{"compound": "Ag₅Zr₃(1 1 0) slab", "space_group": "P4/mmm, no. 123", "system": "7.1 Å thick film", "method": "PBEsol", "work function [eV]": 4.21}
{"compound": "Ge₃HfPd₃Sc₂(1 1 0) slab", "space_group": "Amm2, no. 38", "system": "3.7 Å thick film", "method": "r²SCAN", "work function [eV]": 3.90}
{"compound": "TaRu2Ge", "space_group": "I4/mmm", "system": "(100) surface, 6.2 Å film", "method": "PBEsol", "work function [eV]": 4.55}
{"compound": "BGaMn(1 1 0) slab", "space_group": "Cmmm, no. 65", "system": "5.5 Å thick film", "method": "r²SCAN", "remark": "doubtful: the cells may be in different spin or electronic states, so their differences needn't come from the stated change", "work function [eV]": 4.56}
{"compound": "AsC₂Hf₄Se(11-20) slab", "space_group": "P-6m2, no. 187", "system": "8.5 Å thick film", "method": "v2-sregTM", "work function [eV]": 3.85}
{"compound": "Al₃Dy", "system": "(111) film, approximately 7 Å thick, with Sc on the outermost Dy sites", "method": "r²SCAN+SOC", "work function [eV]": 4.19}
{"compound": "Ru₅W(10-10) slab", "space_group": "P-62m, no. 189", "system": "12.2 Å thick film", "method": "HSE12s", "work function [eV]": 4.40}
{"compound": "AuPd₅(0 1 0) slab", "space_group": "C2/m, no. 12", "system": "12.4 Å thick film", "method": "HSE06", "work function [eV]": 4.69}
{"compound": "Co(0001) slab", "space_group": "R-3m, no. 166", "system": "14.7 Å thick film", "method": "r²SCAN+rVV10", "work function [eV]": 4.66, "lab value": "Co (P63/mmc): work function = 5.2 eV (single crystal, (0001) face, angle-resolved photoemission)"}
{"compound": "NiPRh(10-10) slab", "space_group": "P-62m, no. 189", "system": "20.4 Å thick film", "method": "HSE06", "work function [eV]": 4.95}
{"compound": "Ta2Pt3S2Se8", "space_group": "C2/m", "system": "sheet, 2 layers", "method": "rVV10", "work function [eV]": 5.37}
{"compound": "PtAuAg2", "space_group": "C2/m", "system": "(010) surface, 5.6 Å film", "method": "PBEsol", "work function [eV]": 4.71}
{"compound": "Al₃RuTa₂(10-10) slab", "space_group": "P6₃/mmc, no. 194", "system": "8.8 Å thick film", "method": "PBEsol", "work function [eV]": 4.11}
{"compound": "Al₂Fe₈Si(1 0 0) slab", "space_group": "C2/m, no. 12", "system": "10.0 Å thick film", "method": "HISS", "remark": "doubtful", "work function [eV]": 4.05}
{"compound": "CoIr₂", "system": "(110) film, approximately 9 Å thick, {100} in cubic notation, with rhodium replacing the outermost cobalt", "method": "rev-vdW-DF2", "work function [eV]": 5.66}
{"compound": "Ti2NbRh3", "space_group": "P4/mmm", "system": "(110) surface, 6.2 Å film", "method": "PBEsol", "work function [eV]": 4.32}
{"compound": "Co₂Ni₄Pt(1 0 0) slab", "space_group": "Imm2, no. 44", "system": "5.1 Å thick film", "method": "PBEsol", "work function [eV]": 4.70}
{"compound": "GeLa₂Ni₃(11-20) slab", "space_group": "P-6m2, no. 187", "system": "6.1 Å thick film", "method": "PBEsol", "work function [eV]": 3.51}
{"compound": "MnTaTi", "system": "(110) film, around 11 Å in thickness", "method": "OFR2", "work function [eV]": 4.46}
{"compound": "ordered CdS₀.₇₅Se₀.₂₅(0 1 0) slab", "space_group": "C2/m, no. 12", "system": "5.8 Å thick film", "method": "LDA", "work function [eV]": 5.25}
{"compound": "MnCu2Zn6", "space_group": "C2/m", "system": "(001) surface, 11.3 Å film", "method": "r²SCAN+rVV10", "remark": "not the ground state", "work function [eV]": 4.45}
{"compound": "Al₅Ir₄Nb(1 1 0) slab", "space_group": "P4/mmm, no. 123", "system": "6.3 Å thick film", "method": "r²SCAN", "work function [eV]": 4.85}
{"compound": "In(0 0 1) slab", "space_group": "P4₁32, no. 213", "system": "4.0 Å thick film", "method": "WC", "work function [eV]": 3.97, "lab value": "In (I4/mmm): work function = 4.2 eV"}
{"compound": "SrRhGa", "space_group": "P4/nmm", "system": "(100) surface, 13.1 Å film", "method": "r²SCAN", "work function [eV]": 2.93}